Simulation summary

DFT-r2SCAN predicts that Ba2VInAl2S8 (space group P-42m) (on the lattice of Sr2VInAl2S8) has a c44 of 12.37 GPa, a maximum local spin moment of 1.774 μB, a ν (Hill average) of 0.325, a longitudinal wave speed c_L in a polycrystal of 4.565 km s⁻¹, a polycrystalline transverse sound velocity of 2.323 km s⁻¹ and a Debye characteristic temperature from elastic data of 265.5 K.
EAM (force field) predicts that Ti2WCu6 (space group P6/mmm) has a c44 of 28.02 GPa, a ν (Hill average) of 0.328, a longitudinal wave speed c_L in a polycrystal of 4.640 km s⁻¹, a polycrystalline transverse sound velocity of 2.347 km s⁻¹ and a Debye characteristic temperature from elastic data of 326.2 K.